Calculated properties

crystal  space group  case  lab value  functional  result
half-Heusler ZnLiN (1 1 0)  -  film thickness 6.9 Å  -  PBEsol  ionization potential 2.9 eV
Zr4CN3  #166  -  -  AM05  DOS near E_F (about ±0.4 eV) 0.290 states/eV per atom
wurtzite MgSe  #186  -  -  PBEsol  isotropic shear modulus μ (Hill approximation) 14.47 GPa; Young's modulus (Voigt–Reuss–Hill average) 39.46 GPa; single-crystal elastic constant C11 69.21 GPa; single-crystal elastic constant C12 41.34 GPa; single-crystal elastic constant C13 35.83 GPa; single-crystal elastic constant C33 68.09 GPa
WP (11-20)  #187  film thickness 8.0 Å  -  PBEsol  vacuum work function 4.7 eV
Ru (0001)  -  film thickness 17.2 Å  work function = 5.52 eV (single crystal, (0001) face, photoemission)  PBEsol  vacuum work function 5.1 eV
TaW  Cmmm  (010) surface, 13.9 Å film  -  WC  DOS near E_F (about ±0.2 eV) 0.852 states/eV per atom
GeS2  #137  -  GeS2 (amorphous): optical gap = 3.2 eV (298 K, approximate)  HSE06@PBE  computed VBM–CBM gap 2.1 eV
Zn5MgO6  #8  neutral zinc vacancy (site 4 of 5), 24-atom cell, chemical potentials of the pure elements  -  PET-OMat-S (machine-learned potential)  formation energy 5.5 eV